| formula | space group | theory | remark | SrBi2SnO6–SrSb2SnO6 mixing energy (R3 endmembers as reference) [meV per atom] |
|---|---|---|---|---|
| SrBiSbSnO6 | R3 | DFT-PBEsol | doubtful: the cell and its end members may not have kept one structure | 24.50 |